[HSE06] CaBiO₃ (space group #148): theoretical band gap with SOC = 0.00 eV
[r2SCAN] Hf2CoSi2 (space group C2/m): Co spin moment magnitude (with SOC) = 0.81 μ_B
[r2SCAN] Co2TaAl (space group P4/mmm): plasma energy ħω_p = 4.06 eV, root mean square (RMS) electron velocity on the Fermi surface = 4.95 ×10⁵ m/s, λ × ρ_0 = 16.4 ×10⁻¹⁶ Ω m², ω_p,min = 3.89 eV, largest principal value of ω_p = 4.14 eV, product of bulk resistivity and mean free path (ρ_0λ) along the optimal axis = 14.9 ×10⁻¹⁶ Ω m²
[r2SCAN] Sr₃Mg₄In₄ (space group #71): resistivity × MFP, worst axis = 31.6 ×10⁻¹⁶ Ω m²
[r2SCAN] YHf₂P₃ (space group #164): elastic stiffness C11 = 230 GPa, elastic stiffness C12 = 61.7 GPa, elastic stiffness C13 = 93.4 GPa, elastic stiffness C33 = 203 GPa, elastic stiffness C44 = 108 GPa, elastic stiffness C14 = 38.3 GPa
[r2SCAN+U+rVV10] Tl₃MoBr₂Cl₆ (space group #2): convex hull distance ΔE_hull = 70 meV atom⁻¹, ρ_calc = 5.40 g/cm³, formation energy per atom including spin-orbit coupling = -0.968 eV/atom
[r2SCAN] Mg3Rh5Si2 (space group P4/mbm): resistivity × MFP, worst axis = 37.6 ×10⁻¹⁶ Ω m²
[r2SCAN+U] Sr12Mn6O23 (space group P-1): Mn–O nearest-neighbor distance = 1.86 Å, Sr–O nearest-neighbor distance = 2.44 Å